Computed values

We ran r2SCAN+D4 on Te2 Ti1 Zr2 (I4/mmm, #139) and found that its formation energy per atom is -0.81 eV atom⁻¹.
When Cl4 Te3 Zr2 (Cm, #8) is calculated with r2SCAN+rVV10, the formation energy per atom is -1.43 eV atom⁻¹.
We ran r²SCAN on Al1 C2 O6 Tl1 (R3̄, #148) and found that its formation energy per atom is -1.85 eV atom⁻¹.
When Mg1 Ni1 Zn2 (Fm3̄m, #225) is calculated with r²SCAN, the formation energy per atom is -0.13 eV atom⁻¹.